DFT results

* ordered Ta$_{0.2}$Nb$_{0.8}$Mo in P4/mmm, #123, (110) surface plane, 6.8 Å thick layer: HSE06 density of states within about 0.2 eV of the Fermi level 0.938 states/eV per atom
* MgSc$_{5}$Ir$_{4}$ in P4/mmm, #123, (101) surface plane, 12.3 Å thick layer: LDA density of states within about 0.2 eV of the Fermi level 0.603 states/eV per atom
* MoPtPdNi in P4mm, #99, (110) surface plane, 7.7 Å thick layer: PBEsol density of states within about 0.2 eV of the Fermi level 1.218 states/eV per atom
* Hf$_{3}$Zr$_{2}$Mn in Cmmm, #65, (100) surface plane, 4.9 Å thick layer: PBEsol density of states within about 0.2 eV of the Fermi level 1.230 states/eV per atom
* Pd$_{3}$Ag$_{2}$Sn in Cmmm, #65, (010) surface plane, 6.1 Å thick layer: HSE06 density of states within about 0.2 eV of the Fermi level 0.190 states/eV per atom
* La$_{5}$ScZn$_{4}$, thin film exposing the (110) face, about 8 Å thick, with mercury in place of the outermost zinc: optPBE-vdW density of states within about 0.2 eV of the Fermi level 1.161 states/eV per atom
* PdCu3 in P63/mmc: r2SCAN density of states within about 0.2 eV of the Fermi level 0.329 states/eV per atom
* AgAuCuSn in P2$_{1}$/m, #11, (010) surface plane, 9.0 Å thick layer: r2SCAN+SOC density of states within about 0.2 eV of the Fermi level 0.317 states/eV per atom
* MnFe$_{3}$Co in Imm2, #44, (100) surface plane, 4.8 Å thick layer: PBEsol (remark: doubtful: the cells may differ in a second way, such as a distortion that only some of them made, so their differences needn't come from the stated change) density of states within about 0.2 eV of the Fermi level 1.079 states/eV per atom, spin polarisation near the Fermi level -16.27 %, largest spin moment on one atom 3.463 μB
* chromium gallium carbide in R-3m, #166, (11-20) surface plane, 8.5 Å thick layer: r2SCAN density of states within about 0.2 eV of the Fermi level 0.574 states/eV per atom, spin polarisation near the Fermi level 19.59 %, largest spin moment on one atom 2.965 μB
* Sr$_{6}$RhSb$_{2}$ in P-62m, #189: MS-B86bl density of states within about 0.2 eV of the Fermi level 0.805 states/eV per atom
* Pd6CuAl2 in Fmmm, (001) surface, 12.1 Å film: LDA density of states within about 0.2 eV of the Fermi level 0.304 states/eV per atom